First-principles data

Crystal, Space group, Theory, Remark, Result
N2OZr2, #1, r2SCAN, signs depend on the cell's orientation, linear electro-optic coefficient r22 2.97 pm/V; linear electro-optic coefficient r11 2.88 pm/V; linear electro-optic coefficient r32 -2.27 pm/V; linear electro-optic coefficient r43 -2.14 pm/V; linear electro-optic coefficient r31 -1.61 pm/V; linear electro-optic coefficient r53 -1.41 pm/V
ordered Hf0.75Zr0.25O2, #1, r2SCAN, signs depend on the cell's orientation, linear electro-optic coefficient r62 0.12 pm/V; linear electro-optic coefficient r31 -0.10 pm/V; linear electro-optic coefficient r52 -0.08 pm/V; linear electro-optic coefficient r23 -0.03 pm/V; linear electro-optic coefficient r42 -0.02 pm/V; linear electro-optic coefficient r53 0.01 pm/V
LiO4PRb2, #36, r2SCAN, signs depend on the cell's orientation, linear electro-optic coefficient r33 1.45 pm/V; linear electro-optic coefficient r51 -1.44 pm/V; linear electro-optic coefficient r13 -1.42 pm/V; linear electro-optic coefficient r42 0.38 pm/V; linear electro-optic coefficient r23 0.19 pm/V
C3FLa2NaO9, #187, r2SCAN, signs depend on the cell's orientation, linear electro-optic coefficient r22 -4.01 pm/V
Se2S, P1, r2SCAN and r2SCAN+rVV10, signs depend on the cell's orientation, linear electro-optic coefficient r22 -3.65 pm/V; linear electro-optic coefficient r11 -1.22 pm/V; linear electro-optic coefficient r12 -0.76 pm/V; linear electro-optic coefficient r33 -0.53 pm/V; linear electro-optic coefficient r31 -0.49 pm/V; linear electro-optic coefficient r51 -0.49 pm/V
ZnAlAsSe, R3m, r2SCAN, signs depend on the cell's orientation, linear electro-optic coefficient r33 -1.58 pm/V; linear electro-optic coefficient r22 1.41 pm/V; linear electro-optic coefficient r51 1.24 pm/V; linear electro-optic coefficient r13 1.22 pm/V
Hf2O12P2S, #9, r2SCAN, signs depend on the cell's orientation, linear electro-optic coefficient r11 0.91 pm/V; linear electro-optic coefficient r62 0.36 pm/V; linear electro-optic coefficient r23 -0.35 pm/V; linear electro-optic coefficient r51 0.31 pm/V; linear electro-optic coefficient r53 0.23 pm/V; linear electro-optic coefficient r13 0.20 pm/V
Na3BiO3, I-43m, r2SCAN, signs depend on the cell's orientation, linear electro-optic coefficient r41 0.17 pm/V
lithium strontium orthophosphate, #169, r2SCAN, signs depend on the cell's orientation, linear electro-optic coefficient r33 1.10 pm/V; linear electro-optic coefficient r51 0.25 pm/V; linear electro-optic coefficient r13 -0.15 pm/V; linear electro-optic coefficient r41 -0.15 pm/V
barium closo-dodecaborate, #159, r2SCAN, signs depend on the cell's orientation, linear electro-optic coefficient r33 -4.48 pm/V; linear electro-optic coefficient r51 2.49 pm/V; linear electro-optic coefficient r13 2.36 pm/V; linear electro-optic coefficient r11 -0.04 pm/V
AgAlGeS4, #82, r2SCAN, signs depend on the cell's orientation, linear electro-optic coefficient r41 3.82 pm/V; linear electro-optic coefficient r63 2.89 pm/V; linear electro-optic coefficient r13 0.15 pm/V; linear electro-optic coefficient r51 0.00 pm/V
WN2, P6422, r2SCAN, signs depend on the cell's orientation, linear electro-optic coefficient r41 -0.60 pm/V
As6O11Sr2, #1, r2SCAN, signs depend on the cell's orientation, linear electro-optic coefficient r23 -2.12 pm/V; linear electro-optic coefficient r32 -1.94 pm/V; linear electro-optic coefficient r42 -1.46 pm/V; linear electro-optic coefficient r33 -1.38 pm/V; linear electro-optic coefficient r22 -1.36 pm/V; linear electro-optic coefficient r61 1.26 pm/V
ordered Hf0.5Ti0.5O2, #1, r2SCAN, signs depend on the cell's orientation, linear electro-optic coefficient r53 0.89 pm/V; linear electro-optic coefficient r31 0.81 pm/V; linear electro-optic coefficient r13 -0.47 pm/V; linear electro-optic coefficient r21 -0.45 pm/V; linear electro-optic coefficient r63 0.43 pm/V; linear electro-optic coefficient r41 0.43 pm/V
Hg2MgSSe2, #36, r2SCAN and r2SCAN+rVV10, signs depend on the cell's orientation, linear electro-optic coefficient r33 -11.8 pm/V; linear electro-optic coefficient r23 5.95 pm/V; linear electro-optic coefficient r42 4.94 pm/V; linear electro-optic coefficient r13 4.55 pm/V; linear electro-optic coefficient r51 3.72 pm/V
AsMg2P3Sn2, #5, r2SCAN and r2SCAN+rVV10, signs depend on the cell's orientation, linear electro-optic coefficient r63 -1.87 pm/V; linear electro-optic coefficient r22 -0.31 pm/V
La3AgSnS7, P63, r2SCAN, signs depend on the cell's orientation, linear electro-optic coefficient r13 0.60 pm/V; linear electro-optic coefficient r51 -0.47 pm/V; linear electro-optic coefficient r33 -0.44 pm/V; linear electro-optic coefficient r41 0.08 pm/V
BiTeCl, P63mc, r2SCAN and r2SCAN+rVV10, signs depend on the cell's orientation, linear electro-optic coefficient r51 -5.86 pm/V; linear electro-optic coefficient r33 3.47 pm/V; linear electro-optic coefficient r13 0.40 pm/V
BiAlTeO6, P312, r2SCAN, signs depend on the cell's orientation, linear electro-optic coefficient r22 2.22 pm/V; linear electro-optic coefficient r41 -0.80 pm/V
LBO (LBO), -, r2SCAN, signs depend on the cell's orientation, linear electro-optic coefficient r42 0.46 pm/V; linear electro-optic coefficient r51 -0.26 pm/V; linear electro-optic coefficient r23 0.25 pm/V; linear electro-optic coefficient r33 0.20 pm/V; linear electro-optic coefficient r13 -0.06 pm/V
Cu2WSe4, I-42m, r2SCAN and r2SCAN+rVV10, signs depend on the cell's orientation, linear electro-optic coefficient r41 -3.58 pm/V; linear electro-optic coefficient r63 -2.45 pm/V
Ag2BaGeS4, #121, r2SCAN, signs depend on the cell's orientation, linear electro-optic coefficient r41 2.74 pm/V; linear electro-optic coefficient r63 2.25 pm/V
GaInP2S8, #16, r2SCAN and r2SCAN+rVV10, signs depend on the cell's orientation, linear electro-optic coefficient r41 -2.50 pm/V; linear electro-optic coefficient r52 -1.13 pm/V; linear electro-optic coefficient r63 -0.89 pm/V
monoclinic BaMo2O9Te, -, r2SCAN, signs depend on the cell's orientation, linear electro-optic coefficient r63 1.81 pm/V; linear electro-optic coefficient r41 -1.26 pm/V
B4GeO7, #31, r2SCAN, signs depend on the cell's orientation, linear electro-optic coefficient r42 3.73 pm/V; linear electro-optic coefficient r33 2.97 pm/V; linear electro-optic coefficient r51 2.59 pm/V; linear electro-optic coefficient r13 2.53 pm/V; linear electro-optic coefficient r23 2.44 pm/V
SrCaZn2F8, I-4, r2SCAN, signs depend on the cell's orientation, linear electro-optic coefficient r63 -0.23 pm/V; linear electro-optic coefficient r41 0.19 pm/V; linear electro-optic coefficient r51 -0.08 pm/V; linear electro-optic coefficient r13 0.01 pm/V
Al3CuSe5, #1, r2SCAN, signs depend on the cell's orientation, linear electro-optic coefficient r52 0.97 pm/V; linear electro-optic coefficient r61 -0.86 pm/V; linear electro-optic coefficient r12 -0.80 pm/V; linear electro-optic coefficient r22 0.54 pm/V; linear electro-optic coefficient r23 0.45 pm/V; linear electro-optic coefficient r13 -0.44 pm/V
CuInMg2S4, #121, r2SCAN, signs depend on the cell's orientation, linear electro-optic coefficient r63 -1.36 pm/V; linear electro-optic coefficient r41 0.64 pm/V
GaInS2Se2Zn, #1, r2SCAN, signs depend on the cell's orientation, linear electro-optic coefficient r41 -3.51 pm/V; linear electro-optic coefficient r52 -3.49 pm/V; linear electro-optic coefficient r63 -3.14 pm/V; linear electro-optic coefficient r43 -0.50 pm/V; linear electro-optic coefficient r11 -0.44 pm/V; linear electro-optic coefficient r53 -0.42 pm/V
F4Ge2O, #9, r2SCAN and r2SCAN+rVV10, signs depend on the cell's orientation, linear electro-optic coefficient r31 -2.42 pm/V; linear electro-optic coefficient r23 1.76 pm/V; linear electro-optic coefficient r21 1.36 pm/V; linear electro-optic coefficient r51 -0.29 pm/V
InMg2N4Sb, #31, r2SCAN, signs depend on the cell's orientation, linear electro-optic coefficient r33 -1.99 pm/V; linear electro-optic coefficient r23 0.73 pm/V; linear electro-optic coefficient r13 0.67 pm/V; linear electro-optic coefficient r51 0.34 pm/V; linear electro-optic coefficient r42 0.22 pm/V
CaSeSrTe, #160, r2SCAN and r2SCAN+rVV10, signs depend on the cell's orientation, linear electro-optic coefficient r33 0.41 pm/V; linear electro-optic coefficient r13 0.11 pm/V; linear electro-optic coefficient r22 0.07 pm/V; linear electro-optic coefficient r51 0.06 pm/V